DFT results

rev-vdW-DF2 run on Hf(HI)NI2* on Hf/N-terminated HfN(100) finished: shortest interfacial Hf–N bond, adsorbate Hf to surface N = 2.15 Å, shortest bond between an Hf atom of the adsorbate and an Hf atom of the surface = 3.02 Å, shortest interfacial I–Hf bond, adsorbate I to surface Hf = 3.02 Å, shortest interfacial N–Hf bond, adsorbate N to surface Hf = 2.03 Å, longest Hf–I bond in the adsorbed species = 3.00 Å, length of the I–H bond in the adsorbed state = 1.70 Å